Simulation summary

Task: estimate the r2SCAN+rVV10 result for the reaction PH3(g) → PH2* + H* (dissociative adsorption) at neighbouring atoms of two dimers in one row (bare Ge and bare Ge) on clean Si(001)-(2×1) (surface cell area 2.36 nm²) (remark: the path was followed in a higher electronic state).
Answer: change in the product's energy relative to the separated reactants on including ZPE 0.05 eV